Sr₃Co₂O₅Cl₂ (Fmmm, no. 69)
functional: r²SCAN+U
theoretical density: 4.80 g/cm^3
decomposition energy (negative if stable): 16 meV/atom

NaMnVO₄ (Cc, no. 9)
functional: PBE+U
theoretical density: 3.40 g/cm^3

KBaFe₄P₄ (Cmmm, no. 65)
functional: r2SCAN
theoretical density: 4.53 g/cm^3
decomposition energy (negative if stable): -8 meV/atom
cohesive energy: 4.17 eV atom⁻¹
density of states at the Fermi energy: 0.68 per eV per atom

MnCr₂CN₂ (P3m1, no. 156)
functional: PBE
theoretical density: 6.87 g/cm^3
decomposition energy (negative if stable): 79 meV/atom
cohesive energy: 5.37 eV atom⁻¹
density of states at the Fermi energy: 0.72 per eV per atom